With HSE06 ΔSCF on r²SCAN+rVV10 geometries, we obtain for a surface Ge atom (bonded to 3 Ge, and to W of the adsorbate; 0.2 Å below the adsorbate-free surface's top heavy atom) beside reacted W(CO)6 (split into C5O5W (on Ge) and CO (on Ge)) on bare Ge(100) in the p(2×2) buckled-dimer reconstruction (coverage 0.78 per nm²) (remark: its lab check passed, but had no case like this; a 3p hole stands in for the 3d one; other products may be lower) a core-level Ge 3d5/2 binding energy (from the vacuum level of the adsorbate-free surface, calibrated to one measured line) of 33.85 eV and a core-level Ge 3d5/2 binding-energy shift (relative to the substrate's own line) of 0.03 eV.